Computed values

compound	symmetry	case	theory	remark	result
BaSrCu2As2	P-3m1	-	HSE06	doubtful	calculated Eg (direct) 0.878 eV
VPd	Pmma	uniaxial strain ε = +0.75% along [100]	PBEsol	-	maximum first-shell Pd–neighbour separation r_max 2.739 angstrom; ⟨ε⊥⟩ -0.220 %
Mn2InB2	Cmmm	-	HISS	-	electronic density of states near the Fermi level (within about 0.2 eV) 0.167 states/eV per atom
OsRu3Se8	R-3	-	PET-OMAD-S (machine-learned potential)	-	bulk modulus B 148 GPa
Au4SnSb	P4/mmm	-	HSE06	-	calculated VBM–CBM gap 0.00 eV
CaZnMg2O4	Pmm2	-	r2SCAN+D3(BJ)-ATM	-	one-third of the trace of the high-frequency dielectric tensor 3.654; direction-averaged n(0) 1.911
Hg3SSe2	I-4m2	-	PBEsol+D3(BJ)	-	average volume per atom 27.0 Å³ per atom
Ga5PAs2Sb2	Imm2	-	PET-OMat-S (machine-learned potential)	-	VRH shear modulus G 35.71 GPa; E_Hill 87.84 GPa; Voigt-Reuss-Hill Poisson ratio ν_VRH 0.230; estimated Vickers hardness (empirical correlation) 5.393 GPa; vL (polycrystal) 4.498 km s⁻¹; shear sound speed (polycrystalline) 2.664 km s⁻¹
HfPt3S8	P-3m1	-	r2SCAN+rVV10	-	electron effective mass 0.60 m0
Sr2BiSbO6	R-3	-	PBEsol	-	hole effective mass (harmonic mean over directions) 1.187 m0; VRH shear modulus G 41.71 GPa; E_Hill 112.5 GPa; highest Γ-point phonon frequency of the simulation cell 654.9 cm⁻¹; Voigt-Reuss-Hill Poisson ratio ν_VRH 0.349; vL (polycrystal) 5.151 km s⁻¹
ZrHfNbN3	P3m1	-	HSE06	-	calculated VBM–CBM gap 0.00 eV
magnesium hafnate (MgHfO3)	R-3	-	HSE06	-	highest Γ-point phonon frequency of the simulation cell 676.2 cm⁻¹
Ba2GaSbO6	Fm-3m	-	HSE06	without LO-TO splitting	highest Γ-point phonon frequency 750 cm⁻¹
Ir3Si2	P-3m1	-	r²SCAN	-	(ρλ)_c 15.26 10⁻¹⁶ Ω m²
TiHf4	R-3m	-	MACE-MPA-0 (machine-learned potential)	-	lowest optical-branch frequency at the BZ center (negative for an imaginary mode) -71.13 cm⁻¹
Ta7Pt	I4/mmm	uniaxial strain ε = -1.5% along [100]	OFR2	-	electronic density of states near the Fermi level (within about 0.2 eV) 0.705 states/eV per atom